{"formula": "N on C's site with added H near the interface of nitrided SiO2 on the polar faces of 4H-SiC", "case": "3.8 Å into the 4H-SiC from interface 1, the Si face, (0001), of 4H-SiC against nitrided SiO2", "xc": "HSE06", "remark": "one site in one model; its depth differs with its charge", "total spin magnetic moment (q = +2) [Bohr magnetons]": 0.00}
{"formula": "interstitial O near the a-HfO2/a-InGa3Zn2O8 interface", "case": "6.3 Å into the amorphous InGa3Zn2O8 from interface 1, bonded to 1 Ga + 1 O at charge +1, bonded to 1 Ga + 1 In + 2 Zn at charge -2", "xc": "HSE06", "remark": "one site in one model", "total spin magnetic moment (q = -2) [Bohr magnetons]": 0.00, "shortest interatomic distance from the O atom to a bonded neighbour, Ga, charge state -2 [angstrom]": 1.888, "atomic charge of O in the intrinsic atomic orbital basis, charge state -2 [e]": -1.03}